Simulation summary

Task: estimate the DFT (LDA) result for In2AlGaN4 (space group Pm).
Answer: volume 12.7 Å³ per atom

Q: What does DFT-PBEsol give for IrPt(010) (space group Pmmn, orthorhombic) (9.6 Å slab)?
A: The surface energy is 2.84 J/m².

Task: estimate the DFT-HSE06 result for a sheet of Hf3TiS8 (space group P-3m1) (1 layer).
Answer: electron affinity 5.24 eV

Q: What does DFT-PBEsol give for neutral Zr(i) in cubic perovskite barium zirconium oxide (relative to the pure elements, supercell of 40 atoms) (remark: doubtful)?
A: The formation energy is 6.33 eV.

Q: What does DFT-r2SCAN give for Lu2Zn17 (space group R-3m, rhombohedral)?
A: The density of states within about 0.4 eV of the Fermi level is 0.211 states/eV per atom.

Task: estimate the DFT-PBE result for 3C-gallium monophosphide(110) (17.3 Å slab).
Answer: electron affinity 4.23 eV
Experimentally, the (110) surface of GaP (F-43m) has an electron affinity of 3.45 eV (single crystal, (110) face, cleaved surface, approximate preliminary value, photoemission).

Task: estimate the DFT-PBE result for alpha-disodium disulfide(10-10) (11.1 Å slab).
Answer: ionization energy 3.78 eV

Q: What does DFT-PBE give for the (010) surface of NaLaGa8 (space group C2/m) (4.4 Å film)?
A: The mean distance to the nearest neighbour is 2.752 Å, the distance between the film's outermost nuclei is 2.662 Å and the shortest distance between two atoms is 2.598 Å.

Task: estimate the AM05 result for N(S) in LaOS (space group Cmce, orthorhombic) (8.33% N-doped).
Answer: calculated gap between filled and empty levels 0.000 eV

Task: estimate the PBE0@PBE result for a film with its surfaces parallel to the (100) planes of BCsNa2O3 (~9 Å thick).
Answer: calculated band gap 4.07 eV

Q: What does PET-MAD-S 1.6 (machine-learned potential) give for neutral Zn(i) in S2SeZn3 (space group P3m1, trigonal) (relative to the pure elements, supercell of 36 atoms)?
A: The formation energy is 2.83 eV.

Task: estimate the DFT-r2SCAN result for P substituting for S (site 1 of 2) in Ge6S2SeTe3 (space group P1) (1 in 4) (remark: doubtful: it includes the strain energy of another functional's geometry).
Answer: substitution energy 0.80 eV

Task: estimate the DFT-r2SCAN result for La9Pd4Pt2 (space group P1, triclinic).
Answer: formation energy -0.82 eV per atom

Q: What does DFT (LDA) give for the (001) surface of Ti2NbN3 (space group I4/mmm) (6.4 Å film)?
A: The surface energy is 1.81 J/m².

Q: What does DFT-PBEsol give for P substituting for Se (site 4 of 7) in a sheet of Pt4Se7Te (1 in 14)?
A: The work function is 5.04 eV.

Task: estimate the DFT-PBEsol result for BiTiO3 (space group P4mm).
Answer: density of states within about 0.4 eV of the Fermi level 0.503 states/eV per atom